{"compound": "tetragonal Al2GaP3", "space_group": "I-4m2", "system": "+2% biaxial strain in the (001) plane", "method": "r²SCAN", "energy relative to the unstrained cell [meV/atom]": 6.908, "mean in-plane stress, positive in tension [GPa]": 2.706}
{"compound": "tetragonal GaLiMn2O4", "space_group": "I-42m", "method": "BLYP", "remark": "not the ground state", "volume [Å³ per atom]": 13}
{"compound": "rhombohedral Al2B", "space_group": "R-3m", "method": "PET-OMAD-S (machine-learned potential)", "volume [Å³ per atom]": 13}
{"compound": "tetragonal Ca3Ga2O6", "space_group": "I4/mmm", "method": "MACE-MPA-0 (machine-learned potential)", "formation energy [eV per atom]": -2.6}